DFT results

- monoclinic HfO2 (P21/c), defect pair of substitutional Mg on the Hf site and substitutional N on the O site, charge 0, spin 1/2, on the O site with 3 Hf at a mean 2.08 Å, about C1 symmetry, nucleus: O with 1 N at 1.37 Å, 1 Mg at 2.16 Å and 1 Hf at 2.19 Å, 1.37 Å from the atom with the most spin: hybrid DFT (HSE06) smallest-magnitude principal value of the ¹⁷O hyperfine tensor 12.2 MHz, ¹⁷O principal hyperfine coupling constant (middle by magnitude) 15.6 MHz, ¹⁷O HFC principal value Aii (greatest in magnitude) -84.4 MHz, A_iso^core(¹⁷O) 25.4 MHz